Computed values

bare Ge(100) slab with p(2×2) dimer buckling, surface Ge atom (bonded to 3 Ge, and to S of the adsorbate; 0.6 Å below the adsorbate-free surface's top heavy atom) beside intact adsorbed EtSH, surface coverage 0.78 nm⁻² | PBEsol ΔSCF on r2SCAN+rVV10 geometries (remark: its lab check passed, but had no case like this; a 3p hole stands in for the 3d one) | core-level Ge 3d5/2 binding energy (from the vacuum level of the adsorbate-free surface, calibrated to one measured line): 34.10 eV | core-level Ge 3d5/2 binding-energy shift (relative to the substrate's own line): 0.28 eV